| crystal | symmetry | case | functional | remark | result | observed |
|---|---|---|---|---|---|---|
| brookite TiO2(010) slab | Pbca, No. 61 | 9.2 Å thick film | PBEsol | - | CBM depth below vacuum 5.29 eV | TiO2 (rutile, P42/mnm): electron affinity = 3.9 eV (approximate) |
| PbAs2O6(11-20) slab | P-31m, No. 162 | 10.0 Å thick film | PBEsol | - | CBM depth below vacuum 4.51 eV | - |
| IrCoPd2As2 | Pmn2_1, No. 31 | Ni_Pd (13-fold site), 25% Ni-doped | PBEsol | - | electronic DOS in a window of about ±0.4 eV centered on the Fermi energy 0.481 states/eV per atom | - |
| ZnBi2Se4 | R-3m | - | PET-OMAD-S+D3(BJ) (machine-learned potential) | - | average volume per atom 23.8 Å³ per atom | - |
| H8AsPF2 | Cm, No. 8 | - | r²SCAN+D3(BJ)-ATM | doubtful | orientationally averaged effective hole mass (harmonic average) 4.775 m0 | - |
| MnFe2Ni3(001) slab | P2/m, No. 10 | 6.1 Å thick film | LDA | - | electronic DOS in a window of about ±0.2 eV centered on the Fermi energy 1.287 states/eV per atom; spin polarization near the Fermi level -30.34 %; largest local magnetic moment (spin contribution) 2.823 μ_B | - |
| InAl2As3(11-20) slab | P3m1, No. 156 | 8.3 Å thick film | HSE06@PBE | - | computed band gap Eg 1.83 eV | - |
| Ba2AlAs(010) slab | Amm2, No. 38 | 10.2 Å thick film | PBE | - | electronic DOS in a window of about ±0.2 eV centered on the Fermi energy 0.901 states/eV per atom | - |
| Ti3Co3Ge2Si | P-6, No. 174 | As_Ge (next to 3 Co and 6 Ti), 16.7% As-doped | PBEsol | - | lattice parameter a 6.034 Å; c-axis length 3.718 Å; ⟨dNN⟩ (dopant site, 9-fold coordination) 2.514 Å; ΔV/V (per-atom volumes) -0.171 % | - |
| 3R-TaS2 | R3m | sheet, 4 layers | LDA | - | electronic DOS in a window of about ±0.2 eV centered on the Fermi energy 0.739 states/eV per atom | - |
| In2AlSb2As | Imm2 | (010) surface, 6.6 Å film | PBE | - | CBM depth below vacuum 4.35 eV | - |
| Sc2GaN3(001) slab | I4/mmm, No. 139 | 19.7 Å thick film | PBEsol | - | CBM depth below vacuum 3.33 eV | - |
| ordered In0.5GaAl0.5O3 | R3, No. 146 | neutral V_Ga (site 1 of 2), 40-site supercell | PBEsol | - | average outward relaxation of the first-neighbor shell around the defect 0.171 Å; largest displacement of a host atom 0.420 Å | - |
| AlCu | R-3m | Sn substituting for Al, 1 in 16 | PET-MAD-S 1.6 (machine-learned potential) | - | substitution energy 1.12 eV | - |
| ordered Ga0.5Al0.5As0.5P0.5(010) slab | Cm, No. 8 | 5.9 Å thick film | PBE | - | CBM depth below vacuum 4.92 eV | - |
| ZrSiC2 | R3m, No. 160 | In_Si, 1 of 7 replaced | r2SCAN | doubtful | total magnetization of the cell 0.330 μ_B; largest local magnetic moment (spin contribution) 0.016 μ_B | - |
| GeP | - | free-standing 2D crystal | PBEsol | - | CBM depth below vacuum 4.04 eV | - |
| Al2Cu | C2/m, No. 12 | - | r2SCAN | - | electronic DOS in a window of about ±0.2 eV centered on the Fermi energy 0.282 states/eV per atom | - |
| TaSTe | R3m, No. 160 | free-standing 2D crystal, 2L | LDA | doubtful | workfunction 5.02 eV | - |
| Pd | - | (10-10) thin film, thickness ~9 Å, Pt replacing the outermost Pd atoms | PBEsol | - | mean nearest-neighbour distance 2.659 Å; out-of-plane distance between the outermost atoms 6.978 Å; distance from a substituted site to the nearest host atom in the film 2.712 Å | - |
| ThPd4Al8 | C2/m, No. 12 | Ag_Pd, 1 of 8 replaced | optB88-vdW | doubtful: it includes the strain energy of another functional's geometry | substitution energy 1.65 eV | - |
| Mn2RuGe | F-43m, No. 216 | - | SevenNet-l3i5 (machine-learned potential) | - | average volume per atom 12.9 Å³ per atom | - |
| ordered Mg0.5Zn0.5O | Pm, No. 6 | Cu_Mg (site 3 of 3), 1 of 6 replaced | revTPSS | doubtful: it includes the strain energy of another functional's geometry | substitution energy 5.20 eV | - |
| Al2PSb | R3m | (11-20) surface, 10.3 Å film | r²SCAN+D3(BJ) | - | IP 5.18 eV | - |
| HfTa3C4 | Pm-3m, No. 221 | - | PW91 | doubtful | electronic DOS in a window of about ±0.4 eV centered on the Fermi energy 0.316 states/eV per atom | - |
| BaHg(110) slab | Pm-3m, No. 221 | 17.3 Å thick film | PBEsol | - | mean nearest-neighbour distance 3.457 Å; film thickness (nucleus to nucleus) 14.57 Å; separation of the closest pair of atoms 3.397 Å | - |
| ordered In0.5Ga0.5Se | R3m, No. 160 | free-standing 2D crystal, 1 monolayer | HSE06@PBE | doubtful | IP 6.30 eV | - |
| NiAl2 | Immm | (001) surface, 16.0 Å film | PBE | - | electronic DOS in a window of about ±0.2 eV centered on the Fermi energy 0.476 states/eV per atom | - |
| monoclinic CoGe(100) slab | - | 11.3 Å thick film | LDA | - | γ_surf 2.17 J m⁻² | - |
| SiGe | Pmma | - | AM05 | - | average volume per atom 21.5 Å³ per atom | - |
| In2GaAlN4 | Pm | - | PBE | - | computed largest Eg near the Fermi energy 0.566 eV; computed energy of the lowest unoccupied state relative to the highest occupied state 0.566 eV | - |
| ordered HgSe0.8Te0.2(100) slab | I-4m2, No. 119 | 6.6 Å thick film | SevenNet-0 (machine-learned potential) | - | γ_surf 0.12 J m⁻² | - |